Formula & Space group & System & Theory & Remark & Result \\
\hline
scandium pyrogermanate & No. 14 & - & r²SCAN & - & volume 12.3 Å³/atom \\
Zr2Zn3Al & R-3m & - & PBEsol & - & enthalpy of formation -0.40 eV/atom \\
MgAlBO4 & Pnma & - & r²SCAN & - & r2SCAN phonon thermal conductivity in the a direction at room temperature from Boltzmann transport theory 11.84 W m⁻¹ K⁻¹; b-axis lattice thermal conductivity at room temperature from the Boltzmann transport equation with r2SCAN 21.83 W m⁻¹ K⁻¹; κ$_{ph}$ ∥ c (300 K, BTE, r2SCAN) 23.46 W m⁻¹ K⁻¹; phonon MFP at 50% of cumulative κ$_{L}$ at room temperature from the Boltzmann transport equation with r2SCAN 46.4 nm; average lattice thermal conductivity κ$_{L}$ at room temperature without isotope scattering (Boltzmann transport equation, r2SCAN) 19.45 W m⁻¹ K⁻¹; four-phonon scattering fraction for heat-carrying modes at room temperature from the Boltzmann transport equation with r2SCAN 3.2 % \\
Cu2ZnSiTeS3 & Cm & - & derived from AMSET without the carriers' screening of phonons (r2SCAN's bands fitted to HSE06's, with spin-orbit coupling), and from the phonons' Boltzmann equation (r2SCAN) & - & ZT_max (p-type, T = 600 K, κ$_{ph}$ scaled from 300 K) 0.366 \\
(111) LiSiB surface & No. 216 & - & r2SCAN+rVV10 & may be polar & specific surface energy 2.04 J m-2 \\
CsKSe3 & Cmc21 & - & ensemble Monte Carlo (on r2SCAN's valleys corrected by HSE06) & - & electron v$_{d}$ (100 kV/cm) 0.53 10⁷ cm/s \\
Cs5Te3 & I4/m & (121) surface & r²SCAN & - & specific surface energy 0.16 J m-2 \\
OsNiF$_{6}$ & No. 148 & - & r²SCAN & the magnetic order is undecided & maximum on-site magnetic moment 1.68 μB; net magnetization 0.00 T \\
Ti$_{2}$HfO & No. 65 & - & r²SCAN & - & volume 14.5 Å³/atom \\
Bi$_{3}$O$_{2}$S$_{3}$ & No. 139 & - & HSE06 & - & computed minimum direct band gap 0.93 eV \\
AlGaSb$_{2}$ & No. 160 & - & HSE06+D3 & - & computed band gap E$_{g}$ 1.21 eV \\
HfLiNaO$_{3}$ & No. 15 & - & r²SCAN & - & enthalpy of formation -2.90 eV/atom \\
Zn$_{3}$Ag$_{2}$La & No. 191 & - & r²SCAN & - & spread of the SC gap Δ(k) over the FS (r2SCAN, incl. any SOC correction) 74 %; clean-limit λ$_{L}$ (r2SCAN, SOC-corrected where applicable) 49 nm; intrinsic coherence length ξ$_{0}$ (r²SCAN, SOC-corrected where applicable) 358 nm; λ⟨ω²⟩ (r2SCAN, with any SOC correction) 73 meV²; α²F-weighted log-average phonon energy from r2SCAN, including any correction for SOC 9.8 meV \\
ZnMgCaAs$_{2}$ & No. 156 & - & r²SCAN & - & shear modulus 42 GPa; modulus of elasticity in tension 101 GPa \\
ZnAg$_{2}$GeTe$_{4}$ & No. 82 & - & HSE06 & - & κ$_{L}$ along the highest-κ$_{L}$ direction (BTE, HSE06, 300 K) 1.63 W m⁻¹ K⁻¹ \\
GaSb$_{3}$O$_{6}$ & No. 9 & - & r2SCANh & - & high-frequency dielectric constant 4.04; lowest Γ-point optical vibrational wavenumber 30 cm-1; maximum zone-center phonon frequency with LO-TO splitting 816 cm-1 \\
BeLiAs & No. 129 & - & HSE06 & - & magnetization M 0.00 μB per atom \\
Zr5AlSn2 & I4/mcm & (411) surface & r²SCAN & - & specific surface energy 1.70 J m-2 \\
Sc$_{2}$GeSe & No. 141 & temperature: 300, grain: 20 & Boltzmann equation in the hybrid HSE06 & - & avg. phonon linewidth/frequency (300 K, BTE, HSE06) 0.56 %; fractional contribution of the wave-like channel to κ$_{ph}$ at room temperature (BTE, HSE06 force constants) 2.35 % \\
Cu2TeS2 & C2/m & (100) surface & r2SCAN+rVV10 & - & E$_{vac}$ − E$_{F}$ 5.58 eV \\
Cs2PdAs2 & Cmcm & (010) surface & r2SCAN+rVV10 & - & IP 1.89 eV \\
tin ditelluride & No. 122 & - & r²SCAN & - & enthalpy of formation -0.15 eV/atom \\
AlGeTe3 & P-31m & - & r2SCAN+rVV10 & - & enthalpy of formation -0.29 eV/atom \\
La2NiTiO6 & P21/c & - & Meep, on r2SCAN+U with the gap of HSE06 & - & wire-grid polarizer extinction ratio at 365 nm 0.1 dB; wire-grid transmission for the passed polarisation at 365 nm 96 % \\